compound & symmetry & method & result \\
\hline
Cs2CaV2O7 & No. 139 & DFT (r2SCAN) & maximum spin magnetic moment on a single atom 0.000 μ_B \\
RuAgF6 & No. 148 & PBEsol+SOC & maximum spin magnetic moment on a single atom 2.013 μ_B; max. abs. orbital moment on a single atom 0.036 μ_B \\
KIn2TiCl6 & No. 146 & HSE12s & maximum spin magnetic moment on a single atom 0.961 μ_B \\
Sr3CuPtO6 & No. 15 & DFT-LDA & maximum spin magnetic moment on a single atom 0.000 μ_B \\